First-principles data

Crystal; System; Method; Remark; Activation energy of non-dissociative desorption at 250 °C (Arrhenius) [eV]; log10(k_des/s⁻¹) for molecular desorption at 150 °C; log10(k_des/s⁻¹) for molecular desorption at 250 °C; log10(k_des/s⁻¹) for molecular desorption at 350 °C
a-HfO2 with a surface OH coverage of 6.7 per nm²; "HfCl4 adsorbed on a full inhibitor layer of imidazole (bound by imidazole + OH* → C3H3N2* + H2O; 3.3 per nm²), supercell area of 1.19 nm²"; transition-state theory on optB88-vdW//r2SCAN+rVV10; "not checked against measurements; one patch of a glass that a learned potential made; with estimated vibrations"; 2.21; -7.8; -2.8; 0.6